interstitial oxygen close to the interface of SiO₂ with the (112̄0) face of 4H-SiC, 1.7 Å into the amorphous SiO2 from interface 1, bonded to 1 O + 1 Si at charge 0, bonded to 2 Si at charge -2, Fermi level at the VBM of 4H-SiC, against O2 molecules / r2SCAN meta-GGA (remark: one site in one model; not checked against measurements) / defect formation energy in charge state 0 0.60 eV
H interstitial defect near the SiO₂–GaN(11̄00) interface, 1.3 Å into the GaN from interface 2, bonded to 1 N at charge +1, bonded to 3 Ga at charge -1, Fermi level at the VBM of GaN, against H2 molecules / r2SCAN meta-GGA (remark: one site in one model; its depth differs with its charge; not checked against measurements) / defect formation energy in charge state -1 4.33 eV
N_O substitutional defect near the SiO₂/Al₀.₂₅Ga₀.₇₅N interface, polar-face model, 2.1 Å into the amorphous SiO2 from interface 2, the N face, (000-1), of Al0.25Ga0.75N against SiO2, at a site bonded to 1 Ga + 1 Si, Fermi level at the VBM of Al0.25Ga0.75N, against N2 molecules and O2 molecules / r2SCAN meta-GGA (remark: one site in one model; not checked against measurements) / defect formation energy in charge state +2 3.82 eV / defect formation energy in charge state +1 4.10 eV / defect formation energy in charge state 0 4.96 eV / defect formation energy in charge state -1 6.71 eV
N adatom on Ir(111) already carrying 7.8 Cl atoms/nm², surface cell area 1.03 nm² / r²SCAN+rVV10//rev-vdW-DF2 (remark: the same calculation in rev-vdW-DF2 missed its lab check on clean surfaces; the layer rearranges into a higher form than its reference, and a lower one may exist; the search may have missed a lower arrangement of the layer) / formation energy (reference species: NH₃(g), H₂(g)) 1.63 eV / E_ads − E_ads(clean surface), positive if weaker 1.10 eV
Al(C₂H₅)(acac) adsorbed on Al-terminated Ni₂Al₃(101̄1), acac: acetylacetonate / optB88-vdW//rev-vdW-DF2 (remark: the same calculation in rev-vdW-DF2 missed its lab check) / formation energy w.r.t. Al(s) + CH₄(g) + H₂O(g) + H₂(g) 2.07 eV
an O vacancy near the interface of ZrO2/SiO2 on Si(001), 2.3 Å into the amorphous SiO2 from interface 3, the second interface of SiO2 with ZrO2, at a site bonded to 2 Si, Fermi level at the VBM of Si, against O2 molecules / HSE06 hybrid DFT (remark: one site in one model; includes a wider rearrangement of the stack; not converged with the cell's size; not checked against measurements) / defect formation energy in charge state +2 5.58 eV
CH₃C(C)CH₂ at Al-terminated ZrAl₃(110) (D0₂₃ phase) / rev-vdW-DF2 (remark: this method missed its lab check) / formation energy (reference species: CH₄(g), H₂(g)) 3.76 eV
BH₂ on Ru(0001) with 23.6 preadsorbed B atoms per nm², surface cell area 1.02 nm² / rev-vdW-DF2 (remark: this method missed its lab check on clean surfaces; the layer has a lower arrangement that the search missed; the search may have missed a lower arrangement of the layer) / formation energy (reference species: BH₃(g), H₂(g)) -1.84 eV / E_ads − E_ads(clean surface), positive if weaker 0.47 eV
O interstitial defect near the Al₂O₃–Al₀.₂₅Ga₀.₇₅N(0001) interface, 0.5 Å into the Al0.25Ga0.75N from interface 1, the Ga face, (0001), of Al0.25Ga0.75N against Al2O3, bonded to 1 Al + 3 Ga at charge +2, bonded to 1 Al + 2 Ga at charge -2, Fermi level at the VBM of Al0.25Ga0.75N, against O2 molecules / HISS (remark: one site in one model; includes a wider rearrangement of the stack; the defect moves or rebonds away from this site; not checked against measurements) / defect formation energy in charge state +2 -2.52 eV / defect formation energy in charge state +1 -1.33 eV
SiBrCH3 adsorbed on Mo/Si-terminated tetragonal MoSi2(110) / r²SCAN+rVV10//rev-vdW-DF2 (remark: the same calculation in rev-vdW-DF2 missed its lab check; some starts fell apart, so it may be short-lived) / ΔE_form (ref. CH₄(g), SiH₄(g), HBr(g), H₂(g)) -1.56 eV
Ru(dmbd) adsorbed on Al/Ru-terminated RuAl(110), dmbd: 2,3-dimethylbutadiene / optB88-vdW//rev-vdW-DF2 (remark: the same calculation in rev-vdW-DF2 missed its lab check) / energy of formation from Ru(s), CH₄(g) and H₂(g) 4.80 eV
interstitial H near the interfaces of the Si(110)/SiO₂/HfO₂ stack, 1.2 Å into the Si from interface 1, the upper (110) face of Si against SiO2, bonded to 1 O at charge +1, bonded to 1 Si at charge -1, Fermi level at the VBM of Si, against H2 molecules / HSE06 hybrid DFT (remark: one site in one model; not checked against measurements) / defect formation energy in charge state 0 1.08 eV
Ga on Si's site near the interface of amorphous SiO2 on amorphous InGaZnO4 (model 2), 5.7 Å into the amorphous SiO2 from interface 1, at a site bonded to 4 O, Fermi level at the VBM of amorphous InGaZnO4, against α-Ga and Si / r2SCAN meta-GGA (remark: one site in one model; not checked against measurements) / defect formation energy in charge state -1 5.37 eV
Ta(CH₃)₂Cl adsorbed on the Al-terminated (110) face of Al₃Ta after preadsorption of 2.9 C₂H₅ species per nm², surface cell area 1.4 nm² / r²SCAN+rVV10//rev-vdW-DF2 (remark: the same calculation in rev-vdW-DF2 missed its lab check on clean surfaces) / formation energy w.r.t. Ta(s) + CH₄(g) + HCl(g) + H₂(g) -0.32 eV / E_ads − E_ads(clean surface), positive if weaker -0.22 eV
BHOC(CH₃)(CHC(CH₃)(O)) surface species on Pt(111) / optB88-vdW//rev-vdW-DF2 (remark: the same calculation in rev-vdW-DF2 missed its lab check) / ΔE_form (ref. BH₃(g), H₂O(g), CH₄(g), H₂(g)) 1.94 eV
HCO on Al/Cu-terminated η2-CuAl(001) (axis setting b < c < a) / r²SCAN+rVV10//rev-vdW-DF2 (remark: the same calculation in rev-vdW-DF2 missed its lab check) / formation energy relative to CH₄(g), H₂O(g) and H₂(g) 1.30 eV
CHCHC adsorbed on Ru/Si-terminated CsCl-type RuSi(110) precovered with 14.4 Si per nm², 0.97 nm² cell / rev-vdW-DF2 (remark: this method missed its lab check on clean surfaces) / formation energy (reference species: CH₄(g), H₂(g)) 3.57 eV / E_ads − E_ads(clean surface), positive if weaker -0.25 eV
C adatom on Mo(110) already carrying 6.2 I atoms/nm², surface cell area 1.12 nm² / optB88-vdW//rev-vdW-DF2 (remark: the same calculation in rev-vdW-DF2 missed its lab check on clean surfaces) / formation energy (reference species: CH₄(g), H₂(g)) 1.19 eV / E_ads − E_ads(clean surface), positive if weaker 0.26 eV
atomic H adsorbed on Al-terminated θ-CuAl2(001) precovered with 16.4 H per nm², surface cell area 1.83 nm² / optB88-vdW//rev-vdW-DF2 (remark: the same calculation in rev-vdW-DF2 missed its lab check on clean surfaces; the surface itself rearranges; may include a further rebuilding of the surface) / ΔE_form, H₂(g) reference -0.12 eV
atomic H adsorbed on Al-terminated γ-TiAl(110) precovered with 4.4 N(CH3)2 per nm², 1.37 nm² cell / rev-vdW-DF2 (remark: this method missed its lab check on clean surfaces) / ΔE_form, H₂(g) reference -0.80 eV / E_ads − E_ads(clean surface), positive if weaker -0.24 eV
additional H adatom on Al/Ni-terminated NiAl(110) already covered with 14.9 H per nm², surface cell area 0.94 nm² / RPBE//rev-vdW-DF2 (remark: the same calculation in rev-vdW-DF2 missed its lab check on clean surfaces; the layer rearranges into a higher form than its reference, and a lower one may exist) / ΔE_form, H₂(g) reference 0.01 eV / E_ads − E_ads(clean surface), positive if weaker 0.18 eV
SiHCl₂ on Co/Si-terminated CoSi(100) with 3.4 preadsorbed CO per nm², surface cell area 1.17 nm² / optB88-vdW//rev-vdW-DF2 (remark: the same calculation in rev-vdW-DF2 missed its lab check on clean surfaces) / formation energy relative to HCl(g), SiH₄(g) and H₂(g) -2.96 eV / E_ads − E_ads(clean surface), positive if weaker 0.03 eV
near-interface As vacancy at Al₂O₃ on cation-terminated In₀.₅Ga₀.₅As(001), 4.9 Å into the In0.5Ga0.5As from interface 1, the upper cation-terminated (001) face of In0.5Ga0.5As against Al2O3, at a site bonded to 2 Ga + 2 In, Fermi level at the VBM of In0.5Ga0.5As, against grey As / r2SCAN meta-GGA (remark: one site in one model; includes a wider rearrangement of the stack; not checked against measurements) / defect formation energy in charge state +1 2.37 eV / defect formation energy in charge state -2 4.25 eV
substitutional hydrogen on an oxygen site, H_O, in amorphous indium gallium tin oxide (In:Ga:Sn = 4:1:1), site mean, EF set to the CBM, μ values = ½E(O₂) and ½E(H₂) / HSE06 hybrid DFT (remark: a learned potential made the glass; not checked against measurements) / formation energy in charge state +1 2.76 eV
O_i point defect near the interface of a-Al₂O₃ on a-InGaZnO₄, 1.5 Å into the amorphous InGaZnO4 from interface 2, bonded to 1 Al + 1 O at charge 0, bonded to 1 Al + 2 In at charge -2, Fermi level at the VBM of amorphous InGaZnO4, against O2 molecules / HSE06 hybrid DFT (remark: one site in one model; not checked against measurements) / defect formation energy in charge state 0 1.26 eV
CH₃CHCHC* on Rh(100) / rev-vdW-DF2 (remark: this method missed its lab check) / formation energy (reference species: CH₄(g), H₂(g)) 2.71 eV
interstitial O near the interface of amorphous ZrO2 on amorphous Al2O3, 2.6 Å into the amorphous Al2O3 from interface 2, bonded to 2 Al + 1 O at charge +2, bonded to 3 Al at charge -2, Fermi level at the VBM of amorphous ZrO2, against O2 molecules / HISS (remark: one site in one model; the defect moves or rebonds away from this site; not converged with the cell's size; its depth differs with its charge; not checked against measurements) / defect formation energy in charge state -2 6.05 eV
N_O point defect close to the interface of amorphous Al₂O₃ on amorphous In₃GaZn₂O₈, 2.4 Å into the amorphous In3GaZn2O8 from interface 1, at a site bonded to 2 Ga + 1 Zn, Fermi level at the VBM of amorphous In3GaZn2O8, against N2 molecules and O2 molecules / HSE06 hybrid DFT (remark: one site in one model; includes a wider rearrangement of the stack; not converged with the cell's size; its depth differs with its charge; not checked against measurements) / defect formation energy in charge state +5 -4.78 eV
Ge vacancy near the SiO₂/strained Si₀.₅Ge₀.₅(001) interface (in-plane lattice parameter of Si), d = 2.0 Å into Si₀.₅Ge₀.₅, interface 2, 1 Ge + 3 Si neighbours bonded to the site, EF at VBM of Si₀.₅Ge₀.₅, Ge reference / HISS (remark: one site in one model; a nearby site is lower; a lower state of another sort isn't counted; the defect moves or rebonds away from this site; includes a wider rearrangement of the stack; not checked against measurements) / defect formation energy in charge state -2 4.97 eV
interstitial H near the interface of amorphous La2O3 on amorphous SiO2, 1.6 Å into the amorphous La2O3 from interface 2, bonded to 1 La + 1 O at charge +1, bonded to 3 La at charge -1, Fermi level at the VBM of amorphous La2O3, against H2 molecules / HISS (remark: one site in one model; not checked against measurements) / defect formation energy in charge state +1 -3.94 eV / defect formation energy in charge state -1 3.50 eV
atomic O adsorbed on Si/Ti-terminated C54-TiSi2(131) (axes a < b < c) / rev-vdW-DF2 (remark: this method missed its lab check) / formation energy (reference species: H₂O(g), H₂(g)) -1.90 eV
SiCl₃/Si-covered δ-Ni₂Si(100) (b < a < c, Ni-terminated, 15.3 Si/nm²), surface cell area 1.05 nm² / r²SCAN+rVV10//rev-vdW-DF2 (remark: the same calculation in rev-vdW-DF2 missed its lab check on clean surfaces) / formation energy relative to HCl(g), SiH₄(g) and H₂(g) -3.28 eV / E_ads − E_ads(clean surface), positive if weaker 0.95 eV